Simulation summary

Task: estimate the r2SCAN meta-GGA result for Zn2Au6Mn (space group C2/c).
Answer: states at the Fermi level per eV per atom of its element (Mn 3d) 0.21, states at the Fermi level per eV per atom of its element (Au 5d) 0.053 and states at the Fermi level per eV per atom of its element (Zn 3d) 0.004

Q: What does r²SCAN+rVV10 give for cubic molybdenum hexafluoride?
A: The mean Bader charge (Mo) is 3.25 e and the mean Bader charge (F) is -0.54 e.

Q: What does r²SCAN+U give for FeMnMg6O8 (space group P4/mmm)?
A: The formation energy is -2.7 eV per atom.

Q: What does r²SCAN+U give for Np2SrRb3O9 (space group P3m1)?
A: The formation energy is -2.7 eV per atom.

Q: What does r²SCAN+rVV10 give for MgBi (space group P212121)?
A: The energy above hull is 71 meV/atom, the cohesive energy is 2.37 eV/atom, the density is 6.52 g/cm³ and the formation energy with spin-orbit coupling is -0.164 eV/atom.

Task: estimate the r2SCAN meta-GGA result for InPd2Sr (space group R-3m).
Answer: nearest neighbours (Pd–In) 2.72 Å and nearest neighbours (Sr–Pd) 3.08 Å

Q: What does r2SCAN meta-GGA give for MgPd15Sb4 (space group P4/mmm)?
A: The states at Fermi level with spin-orbit coupling is 0.41 per eV per atom.

Task: estimate the r2SCAN meta-GGA result for Al3PdSc3Ge2 (space group P-62m).
Answer: reflectance (450 nm) 49 %, reflectance (550 nm) 51 %, reflectance (633 nm) 51 % and reflectance (650 nm) 51 %

Task: estimate the r2SCAN meta-GGA result for In3Ni12Cr (space group P4/mmm).
Answer: mean Bader basin volume (Cr) 9.8 Å³, mean Bader basin volume (Ni) 11.9 Å³ and mean Bader basin volume (In) 14.0 Å³

Task: estimate the r²SCAN+rVV10 result for AuSr8Sb5 (space group I-4).
Answer: mean electron effective mass 2.70 electron masses

Task: estimate the r2SCAN meta-GGA result for In3Cu2Ca (space group Cmcm).
Answer: electrons per atom (filled shells, Cu 3d) 9.8, band centre from the Fermi level (filled shells, Cu 3d) -3.30 eV, electrons per atom (filled shells, In 5s) 1.2, band centre from the Fermi level (filled shells, In 5s) -6.10 eV, electrons per atom (filled shells, In 5p) 2.6 and band centre from the Fermi level (filled shells, In 5p) -3.11 eV

Task: estimate the r²SCAN+U result for CrNiAsO6 (space group P4_2nm).
Answer: formation energy -1.5 eV per atom

Task: estimate the r2SCAN meta-GGA result for GaHf4C2 (space group Cmcm).
Answer: states at the Fermi level 0.41 per eV per atom

Q: What does r²SCAN+U give for Tb2NiMnO6 (space group P21/c)?
A: The electron density of states mass is 2.6 m_e, the effective density of conduction states at 300 K is 1.1e+20 per cm³, the distance to the next conduction band of its spin is 0.00 eV, the distance to the conduction bottom of the other spin is 0.83 eV, the hole mass is 2.0 m_e and the hole density of states mass is 1.8 m_e.

Task: estimate the r2SCAN meta-GGA result for barium zinc orthosilicate (space group Cm).
Answer: volume 16 Å³ per atom

Q: What does r2SCAN meta-GGA give for Li4Gd3Pb4 (space group Immm)?
A: The states at the Fermi level is 0.22 per eV per atom.